{"compound": "Sr3Bi2", "space_group": "R-3c", "method": "TPSSh", "calculated maximum bandgap in the neighbourhood of the Fermi energy [eV]": 1.034, "calculated ε(lowest unoccupied) − ε(highest occupied) [eV]": 1.034}
{"compound": "Hg2SiS4", "space_group": "I-4, #82", "system": "Ga_{Hg} (site 2 of 2), sublattice concentration 1/10", "method": "r2SCAN+D4", "substitutional energy [eV]": -0.15}
{"compound": "YHfNi2Al4", "space_group": "Amm2", "system": "neutral Y vacancy, 32-atom cell, from the pure elements", "method": "DFT-HSE06", "remark": "doubtful: it includes the strain energy of another functional's geometry", "defect formation energy [eV]": 3.62}
{"compound": "RuRh2Pt", "space_group": "I4/mmm, #139", "method": "OFR2", "density of states within about 0.2 eV of the Fermi energy [states/eV per atom]": 1.135, "Fermi velocity averaged over the Fermi surface [10⁵ m/s]": 4.641}
{"compound": "Sb2AsS2", "space_group": "C2/m, #12", "system": "Co_{As}, sublattice concentration 1/6", "method": "HLE17", "calculated maximum bandgap in the neighbourhood of the Fermi energy [eV]": 0.481, "calculated ε(lowest unoccupied) − ε(highest occupied) [eV]": 0.481}
{"compound": "ScCuIn", "space_group": "P-62m", "system": "(10-10) surface, 19.0 Å film", "method": "DFT-PBEsol", "surface energy per unit area [J/m^2]": 1.60}
{"compound": "(010) TaMn2Co3 surface", "space_group": "Cmmm, #65", "system": "slab thickness = 18.5 Å", "method": "DFT-PBEsol", "calculated E_gap [eV]": 0.00}
{"compound": "(010) Sc6Se5S surface", "space_group": "C2/m, #12", "system": "slab thickness = 5.7 Å", "method": "DFT-PBEsol", "surface energy per unit area [J/m^2]": 0.91}
{"compound": "In7GaSe7S", "space_group": "Pm, #6", "system": "neutral v_{Se} (site 2 of 7), relative to the pure elements, supercell of 32 atoms", "method": "r2SCAN+D3(BJ)", "defect formation energy [eV]": 2.68}
{"compound": "tin sesquioxide (Sn2O3)", "system": "Bi_{Sn} (6-fold site) in a sheet, sublattice concentration 1/12", "method": "r2SCAN+D3(BJ)-ATM", "calculated maximum bandgap in the neighbourhood of the Fermi energy [eV]": 2.405, "calculated ε(lowest unoccupied) − ε(highest occupied) [eV]": 0.211}
{"compound": "(110) Nb8W surface", "space_group": "I4/mmm, #139", "system": "slab thickness = 13.8 Å", "method": "DFT-r2SCAN", "density of states within about 0.2 eV of the Fermi energy [states/eV per atom]": 1.217}
{"compound": "Zr2TiS6", "space_group": "C2/m", "method": "vdW-DF-cx", "formation enthalpy [eV/atom]": -1.69}
{"compound": "paramelaconite (Cu4O3)", "system": "W_{Cu} (4-fold site), sublattice concentration 1/16", "method": "DFT-PBEsol", "remark": "doubtful: it relaxed to a cell whose proportions differ from the given one's by over 8%", "density of states within about 0.4 eV of the Fermi energy [states/eV per atom]": 0.449, "spin polarisation in the vicinity of the Fermi level [%]": 4.64, "net spin magnetization integrated over the cell [Bohr magnetons]": 0.182, "largest on-site spin moment [Bohr magnetons]": 0.336}
{"compound": "TaWS2Te2", "space_group": "P3m1", "system": "As substituting for Te (site 2 of 4), 1 in 12", "method": "r2SCAN+D3(BJ)", "remark": "doubtful: the average over energy may be far from the value at the Fermi level itself, and can even change the other way", "density of states within about 0.4 eV of the Fermi energy [states/eV per atom]": 0.494}
{"compound": "(10-10) La3RhNi2Sn3 surface", "space_group": "P-62m, #189", "system": "slab thickness = 12.8 Å", "method": "SevenNet-0 (machine-learned potential)", "surface energy per unit area [J/m^2]": 0.82}
{"compound": "Cd2ZrScBi2", "space_group": "P-4m2, #115", "method": "vdW-DF-cx", "remark": "doubtful: it includes the strain energy of another functional's geometry", "mixing enthalpy with respect to P4/nmm CdScBi and P4/nmm CdZrBi [meV/atom]": 28.50}
{"compound": "Ca3SeTe2", "space_group": "P-3m1, #164", "method": "DFT-r2SCAN", "electron band mass [mₑ]": 0.38}
{"compound": "HfZrTiIn", "space_group": "Pmmm, #47", "method": "vdW-DF-cx", "density of states within about 0.4 eV of the Fermi energy [states/eV per atom]": 1.083}
{"compound": "BaPt2Au3", "space_group": "P6/mmm, #191", "method": "DFT-PBEsol", "volume [Å^3/atom]": 20.4}
{"compound": "rock-salt potassium bromide", "system": "Na_{K}, sublattice concentration 1/16", "method": "OFR2", "substitutional energy [eV]": 0.51}
{"compound": "CdZn4Te5", "space_group": "I-4, #82", "method": "DFT-HSE06", "calculated smallest direct gap [eV]": 1.993}
{"compound": "Sr5Mg4Zn", "space_group": "P4/mmm, #123", "system": "Al_{Zn}, sublattice concentration 1/4", "method": "DFT-r2SCAN", "density of states within about 0.4 eV of the Fermi energy [states/eV per atom]": 0.805}
{"compound": "bismuth tetratitanate (Bi2Ti4O11)", "space_group": "P-1, #2", "system": "Se_{O} (site 5 of 6), sublattice concentration 1/22", "method": "DSH", "remark": "doubtful: the cells may differ in a second way, such as a distortion that only some of them made, so their differences needn't come from the stated change", "calculated maximum bandgap in the neighbourhood of the Fermi energy [eV]": 3.873, "calculated ε(lowest unoccupied) − ε(highest occupied) [eV]": 3.873, "experimental value": "undoped Bi2Ti4O11 (monoclinic, C2/c): optical gap = 3.24 eV (powder, UV-Vis diffuse reflectance)"}
{"compound": "K2Sb2STe2Se", "space_group": "P1, #1", "method": "DFT-PBEsol", "directional harmonic mean hole mass ⟨1/m_h*⟩⁻¹ [mₑ]": 0.374, "mixing enthalpy with respect to P1 K2Sb2SSe3 and P1 K2Sb2STe3 [meV/atom]": 10.76}
{"compound": "VMoO5", "space_group": "Cm", "system": "(010) surface, 3.7 Å film", "method": "DFT-HSE06", "calculated E_gap [eV]": 2.56, "experimental value": "bulk VMoO5 (P4/n): optical gap = 0.9 eV (direct allowed extrapolation, lower of two edges, photoacoustic spectroscopy)"}
{"compound": "(001) IrPTe surface", "space_group": "Pbca, #61", "system": "slab thickness = 6.1 Å", "method": "DFT-PBEsol", "ionization energy [eV]": 5.06}
{"compound": "Ti3TaRu2", "space_group": "P4/mmm, #123", "method": "DFT-r2SCAN", "formation enthalpy [eV/atom]": -0.55}
{"compound": "Sr4Sn4O11", "space_group": "Pm, #6", "method": "DFT-HSE06", "calculated maximum bandgap in the neighbourhood of the Fermi energy [eV]": 1.245, "calculated ε(lowest unoccupied) − ε(highest occupied) [eV]": 0.660}
{"compound": "Ca3Ag2Al7", "space_group": "R-3m, #166", "system": "Cd_{Ag}, sublattice concentration 1/8", "method": "DFT-HSE06", "substitutional energy [eV]": 0.41}
{"compound": "HgZn5Te6", "space_group": "P-4m2, #115", "system": "neutral v_{Zn} (site 2 of 3), supercell size: 24 atoms", "method": "r2SCAN+D3(BJ)-ATM", "remark": "doubtful: the moment doesn't fit the electron count, so bands are partly filled on this k-mesh", "calculated maximum bandgap in the neighbourhood of the Fermi energy [eV]": 1.120, "calculated ε(lowest unoccupied) − ε(highest occupied) [eV]": 0.000}
{"compound": "(110) Sc4Zr surface", "space_group": "I4/m, #87", "system": "slab thickness = 5.1 Å", "method": "DFT-r2SCAN", "electron work function [eV]": 2.99}
{"compound": "(10-10) LaPd2Ga surface", "space_group": "P63/mmc, #194", "system": "slab thickness = 7.6 Å", "method": "DFT-r2SCAN", "electron work function [eV]": 3.28}